First-principles data

ZrTiI4, Ta substituting for Zr in a sheet, 1 in 6 by HSE06 (remark: doubtful) → ionisation energy 4.25 eV
CrF8Sc2 (C2/m), (110) surface, 15.3 Å thick layer by HSE06 → ionisation energy 7.29 eV
AsGaIn2P2 (I-4m2), (100) surface, 4.1 Å thick layer by r2SCAN → ionisation energy 5.28 eV
F6MgZn2 (P-31m), (10-10) surface, 4.4 Å thick layer by HSE06 → ionisation energy 9.19 eV
AcNaTe2 (R-3m), (11-20) surface, 9.4 Å thick layer by HSE06 → ionisation energy 4.96 eV
GeHfO4 (P-421m), (100) surface, 11.6 Å thick layer by r2SCAN → ionisation energy 7.76 eV
BiScTe3, sheet by WC (remark: doubtful) → ionisation energy 5.95 eV
Cr2O6Te, (001) film, ~9 Å thick by PBEsol → ionisation energy 6.39 eV
Br4Cl2ReTl2 (C2/m), (110) surface, 23.0 Å thick layer by HISS (remark: not the ground state) → ionisation energy 7.22 eV
Al2Si2O7, (010) film, about 12 Å thick (on the ordered crystal's own axes), with Ga for the outermost Al by HSEsol → ionisation energy 8.63 eV
16H polytype of CdI2 (P63mc), sheet, layer number N = 1 by HLE16 → ionisation energy 8.06 eV
BaAg2GeS4 (I222), (001) surface, 15.9 Å film by HSE12 → ionisation energy 5.76 eV